Computed values

With r2SCAN molecular dynamics, we obtain for the recoil ejection of Si from the surface of Si(111), with one F on each top Si atom (kick along the outward normal to the Si atom, which has 4 Si-Si bonds to the surface and lies 2.36 Å below the highest atom, 1.15 nm² cell at 0 K) (remark: not checked against measurements) an outward kinetic energy of escaped silicon (estimated, 13.01 eV recoil) of 0.05 eV.